We ran DFT-HSE06 on monoclinic Hf0.5Zr0.5O2, space group P21/c, doped with bismuth (12.5% of cation sites) and containing 3.12% compensating oxygen vacancies (0 GPa, Hf14Zr14Bi4O62 quasirandom supercell, single configuration) (remark: not checked against measurements) and found that its tr(ε_∞)/3 is 4.51. We ran DFT-r2SCAN on tetragonal (P42/nmc) ZrO2 with Mg on 3.12% of the cation sites and compensating vacancies on 1.56% of the O sites (stress-free, one quasi-random Zr31MgO63 cell) (remark: not checked against measurements) and found that its tr(ε_∞)/3 is 5.00. When monoclinic HfO2, space group P21/c, doped with gadolinium (6.25% of cation sites) and containing 1.56% compensating oxygen vacancies (0 GPa, Hf30Gd2O63 quasirandom supercell, single configuration) is calculated with DFT (LDA) (remark: not checked against measurements), the tr(ε_∞)/3 is 4.91. When Ce-doped tetragonal Hf0.5Zr0.5O2 (P42/nmc) with 12.5% of the cation sites substituted (0 GPa, Hf14Zr14Ce4O64 quasirandom supercell, single configuration) is calculated with DFT-r2SCAN (remark: not checked against measurements; the tetragonal cell is distorted, and is tetragonal only on average), the tr(ε_∞)/3 is 5.18. When ZrO2 in the tetragonal P42/nmc phase with 3.12% yttrium and 3.12% tantalum substitution on the cation sublattice (0 GPa, Zr30YTaO64 quasirandom supercell, single configuration) is calculated with DFT-r2SCAN (remark: not checked against measurements), the tr(ε_∞)/3 is 5.06. We ran DFT (LDA) on ZrO2:Ti (6.25 cat%) in the monoclinic P21/c phase (0 GPa, Zr30Ti2O64 quasirandom supercell, single configuration) (remark: not checked against measurements) and found that its tr(ε_∞)/3 is 5.43. We ran DFT-HSE06 on Dy-doped tetragonal (P42/nmc) ZrO2 with Dy on 18.8% of cation sites and compensating vacancies on 4.69% of O sites (0 GPa, Zr26Dy6O61 quasirandom supercell, single configuration) (remark: not checked against measurements; the tetragonal cell is distorted, and is tetragonal only on average; nearer to cubic than to tetragonal) and found that its tr(ε_∞)/3 is 4.53. We ran r²SCAN+rVV10 on P42/nmc HfO2 containing 12.5 cation% Y, 6.25 cation% Ti and compensating vacancies on 3.12% of O sites (0 GPa, Hf26Y4Ti2O62 quasirandom supercell, single configuration) (remark: not checked against measurements; the tetragonal cell is distorted, and is tetragonal only on average) and found that its tr(ε_∞)/3 is 4.73.